Computed values

[PBEsol on HSE06 geometries] InGaZnO4 (space group No. 10), Ga-Zn pair (Ga_{Zn}–Zn_{Ga}), Ga and Zn ordered in rows, charge +1, spin 1/2, about C1 symmetry, nucleus: O with 1 Zn at 1.97 Å and 3 In at 2.17 to 2.19 Å, 2.92 Å from the atom with the most spin: isotropic ¹⁷O hyperfine coupling a = -3.54 MHz, axial ¹⁷O hyperfine coupling b (A∥ = a + 2b) = -5.82 MHz, quadrupole coupling eQVzz/h of ¹⁷O = -0.73 MHz, net spin on the atom (in its Voronoi cell) = 0.035 electrons